Calculated properties

Compound, Space group, Case, Functional, Remark, Result
ScSbO3, P-31c, -, DFT (r2SCAN), -, magnetic moment 0.0 μB per atom
Th6Zn3Ga2Al2Si7, P3m1, -, DFT (r2SCAN), -, density 7.76 g/cm³; energy above competing phases 55 meV/atom; cohesive energy 4.84 eV/atom; states at Fermi level 0.55 per eV per atom
Cu11Au7Si2, Cm, (40-1) surface, DFT (r2SCAN), -, surface energy 1.2 J/m²
KPb12MoS14, P1, -, r2SCAN+rVV10, the magnetic order is undecided, lead of parallel spins over the best other order 1 meV per magnetic atom